Computed values

zinc-blende ZnSe in F-43m, Cr on Zn's site by DFT-HSE06 (remark: this method missed its lab check on levels) -> emission bandwidth at 300 K for electron capture by a center of charge +1 0.34 eV
3C-SiC, rhodium incorporated on the silicon sublattice (RhSi) by DD-RSH-CAM (remark: a lower state may be missing) -> luminescence band width at 300 K for capture of a hole by the defect with charge 0 0.38 eV
ferroelectric LiNbO3, titanium at an interstitial site (Ti_i) by DD-RSH-CAM (remark: a lower state may be missing; the guest may have taken a host atom's site; this method missed its lab check on levels) -> luminescence band width at 300 K for capture of a hole by the defect with charge +3 0.82 eV
2H-WSe2, hydrogen at an interstitial site (H_i) by DFT-HSE06 (remark: not checked against measurements) -> luminescence band width at 300 K for capture of a hole by the defect with charge 0 0.37 eV
ferroelectric orthorhombic ZrO2, copper at an interstitial site (Cu_i) by DD-RSH-CAM (remark: a lower state may be missing; the carriers may be the host's own; this method missed its lab check on levels) -> luminescence band width at 300 K for capture of a hole by the defect with charge +1 0.78 eV
ordered Hf0.5Zr0.5O2 in #4, titanium incorporated on the zirconium sublattice (TiZr), alloy with ordered site occupancies by DD-RSH-CAM (remark: this method missed its lab check on levels) -> luminescence band width at 300 K for capture of a hole by the defect with charge -1 0.74 eV
ordered Sc0.125Al0.875N in #8, hydrogen incorporated on the nitrogen sublattice (HN), ordered alloy, 4b site with 3 Al and 1 Sc nearest neighbors at an average distance of 1.91 Å by DFT-HSE06 (remark: a charge may not be stable) -> luminescence band width at 300 K for capture of a hole by the defect with charge +1 0.74 eV
rutile GeO2 in #136, carbon incorporated on the germanium sublattice (CGe) by DD-RSH-CAM -> emission bandwidth at 300 K for electron capture by a center of charge +1 0.81 eV
gamma-InSe in #160, molybdenum at an interstitial site (Mo_i) by DFT-HSE06 (remark: a lower state may be missing; this method missed its lab check on levels) -> luminescence band width at 300 K for capture of a hole by the defect with charge +1 0.23 eV
2H-AlN, oxygen at an interstitial site (O_i) by DD-RSH-CAM (remark: a lower state may be missing; this method missed its lab check on levels) -> emission bandwidth at 300 K for electron capture by a center of charge +1 0.84 eV
hexagonal BN, tantalum incorporated on the boron sublattice (TaB) by DFT-HSE06 -> luminescence band width at 300 K for capture of a hole by the defect with charge 0 0.58 eV
rutile TiO2 in #136, tantalum incorporated on the titanium sublattice (TaTi) by DFT-HSE06 (remark: this method missed its lab check on levels) -> luminescence band width at 300 K for capture of a hole by the defect with charge 0 0.63 eV
hexagonal CdSe, antimony incorporated on the selenium sublattice (SbSe) by DD-RSH-CAM (remark: this method missed its lab check on levels) -> emission bandwidth at 300 K for electron capture by a center of charge 0 0.35 eV
sinoite (Si2ON2), niobium incorporated on the silicon sublattice (NbSi) by DFT-HSE06 (remark: this method missed its lab check on levels) -> emission bandwidth at 300 K for electron capture by a center of charge +1 0.76 eV
YAl3N4 in Cm, Mn on Y's site, an ordered alloy by DFT-HSE06 (remark: this method missed its lab check on levels) -> luminescence band width at 300 K for capture of a hole by the defect with charge -1 0.60 eV
B-Ta2O5 in #15, rhodium incorporated on the tantalum sublattice (RhTa) by DD-RSH-CAM -> emission bandwidth at 300 K for electron capture by a center of charge -1 0.78 eV
CuAu-ordered Ga0.5Al0.5As in #115, bismuth incorporated on the gallium sublattice (BiGa), alloy with ordered site occupancies by DD-RSH-CAM -> emission bandwidth at 300 K for electron capture by a center of charge +1 0.22 eV
beta-Si3N4, silver incorporated on the silicon sublattice (AgSi) by DD-RSH-CAM -> luminescence band width at 300 K for capture of a hole by the defect with charge -3 0.64 eV
zincblende GaP, copper incorporated on the gallium sublattice (CuGa) by DFT-HSE06 (remark: this method missed its lab check on levels) -> emission bandwidth at 300 K for electron capture by a center of charge -1 0.23 eV
ferroelectric orthorhombic HfO2, lanthanum incorporated on the hafnium sublattice (LaHf) by DFT-HSE06 (remark: not checked against measurements) -> emission bandwidth at 300 K for electron capture by a center of charge 0 0.81 eV
Pb2ZrTiO6 in #160, ruthenium at an interstitial site (Ru_i) by DFT-HSE06 (remark: a lower state may be missing; this method missed its lab check on levels) -> luminescence band width at 300 K for capture of a hole by the defect with charge +1 0.48 eV
B1 MgO, manganese at an interstitial site (Mn_i) by DFT-HSE06 (remark: a lower state may be missing; this method missed its lab check on levels) -> emission bandwidth at 300 K for electron capture by a center of charge +2 0.74 eV
corundum (Al2O3), magnesium incorporated on the aluminum sublattice (MgAl) by DFT-HSE06 (remark: a lower state may be missing; not checked against measurements) -> emission bandwidth at 300 K for electron capture by a center of charge 0 0.80 eV
ordered Ga0.125Al0.875N in #8, cadmium incorporated on the aluminum sublattice (CdAl), chemically ordered alloy, 2a site, 4 N neighbors, mean bond length 1.90 Å by DFT-HSE06 (remark: a lower state may be missing; not checked against measurements) -> emission bandwidth at 300 K for electron capture by a center of charge 0 0.51 eV